compound, symmetry, method, remark, result
Pbam Ru5Si3(110) on Pm-3m SrTiO3(110), -, r2SCAN+rVV10, -, shortest interatomic distance across the interface 1.84 Å; interface dipole (ID) 0.625 eV
SiGe(100) with an Ir overlayer, -, r2SCAN with HSE06 band edges, -, n-type Schottky barrier 0.839 eV; p-type Schottky barrier 0.195 eV
Pd5B2(100) (C2/c) on top of BeTe(110) (F-43m), -, r2SCAN+rVV10 with HSE06 band edges, this method failed a lab check: a barrier's change between two metals on one substrate, n-type Schottky barrier 1.53 eV; p-type Schottky barrier 0.856 eV
Y3P(0001) surface, "P63/mmc, no. 194", DFT-PBEsol, -, surface formation energy 0.9 J m-2
monoclinic In2Ge2O7, -, DFT-r2SCAN, -, total magnetic moment per atom 0.0 μB per atom
W(110) on Y2SiO5(001) (X2 oxyorthosilicate structure), -, r2SCAN+rVV10, -, separation between the metal and substrate slabs 2.31 Å
SnF4(001) (I4/mmm) grown on NaCl(100) (Fm-3m), -, r2SCAN+rVV10 with HSE06 band edges, -, valence band offset E_v(SnF4) − E_v(NaCl) -5.27 eV; conduction band offset E_c(SnF4) − E_c(NaCl) -6.41 eV
KNaFeAlO4, "P41, no. 76", r2SCAN+U, -, average volume per atom 14 A^3/atom
C2/c GdNbO4(110) on P42/mnm SnO2(100), -, r2SCAN+rVV10, -, separation work 1.39 J m-2; shortest interatomic distance across the interface 2.05 Å; interface dipole (ID) -2.07 eV
CaF2(110) (Fm-3m)/Y2O3(110) (Ia-3) interface, -, r2SCAN+rVV10, -, separation work 2.01 J m-2; shortest interatomic distance across the interface 2.22 Å; interface dipole (ID) -0.0998 eV
P-3m1 ZrS2(0001) on Pbam Ca2SnO4(010), -, r2SCAN+rVV10, -, separation work 0.863 J m-2; shortest interatomic distance across the interface 2.02 Å; interface dipole (ID) 3.08 eV
Ni(001)–CuAlO2(01−12) (delafossite type) interface, -, r2SCAN+rVV10, -, separation between the metal and substrate slabs 1.64 Å
V2O5(001) (P21/m)/CdTe(110) (F-43m) interface, -, r2SCAN+rVV10, -, separation work 0.424 J m-2; shortest interatomic distance across the interface 2.34 Å; interface dipole (ID) 1.71 eV
"W(110) (Im-3m)/CoSi2(110) (Fm-3m) interface, lattice match 4", -, r2SCAN+rVV10, -, separation work 4.76 J m-2; shortest interatomic distance across the interface 2.35 Å; junction contact potential -0.159 eV
CoSi2(111) (Fm-3m)/NaH(100) (Fm-3m) interface, -, r2SCAN+rVV10, this method failed a lab check: work of separation, separation work 0.748 J m-2
"Pm-3m Ca3BiN(100) on Pm-3m CsPbF3(100), fit 2", -, r2SCAN+rVV10 with HSE06 band edges, -, valence band offset E_v(Ca3BiN) − E_v(CsPbF3) 3.03 eV; conduction band offset E_c(Ca3BiN) − E_c(CsPbF3) 0.976 eV
Mo(110)/ML PtTe2 junction, -, r2SCAN+rVV10, -, work per unit area to rigidly separate the interface 1.99 J m-2; sheet-to-surface distance 2.49 Å; WF of the contact 4.77 eV; VL shift on addition of the two-dimensional layer -0.0907 eV
"ZnTe(110) (F-43m) grown on LiI(110) (Fm-3m), lattice match 2", -, r2SCAN+rVV10 with HSE06 band edges, -, valence band offset E_v(ZnTe) − E_v(LiI) 1.40 eV; conduction band offset E_c(ZnTe) − E_c(LiI) -1.53 eV
Sc5Si3(10-10) (P63/mcm)/ZnO(11-20) (P63mc) interface, -, r2SCAN+rVV10, this method failed a lab check: work of separation, separation work 3.30 J m-2
La2Zr2O7(110) (Fd-3m)/SiC(110) (F-43m) interface, -, r2SCAN+rVV10, -, separation work 1.40 J m-2; shortest interatomic distance across the interface 1.67 Å; interface dipole (ID) -1.46 eV
YHfN2F, P-3m1, DFT-r2SCAN, -, average volume per atom 13 A^3/atom
Bi(01-12) (R-3m)/TlF3(010) (Pnma) interface, -, r2SCAN+rVV10, this method failed a lab check: work of separation, separation work 0.890 J m-2
BN(0001) (P63/mmc) grown on RbNdSe2(0001) (R-3m), -, r2SCAN+rVV10 with HSE06 band edges, 4f levels left out, valence band offset E_v(BN) − E_v(RbNdSe2) -4.36 eV; conduction band offset E_c(BN) − E_c(RbNdSe2) -1.35 eV
GaAsSb (Sb content 31.25%)/AlAsSb (Sb content 6.25%) interface (substrate: AlAs0.875Sb0.125(001)), -, HSE06+SOC, -, conduction band offset E_c(AlAs0.9375Sb0.0625) − E_c(GaAs0.6875Sb0.3125) 0.117 eV; valence band offset E_v(GaAs0.6875Sb0.3125) − E_v(AlAs0.9375Sb0.0625) 0.833 eV; calculated band gap of GaAs0.6875Sb0.3125 0.862 eV; calculated band gap of AlAs0.9375Sb0.0625 1.81 eV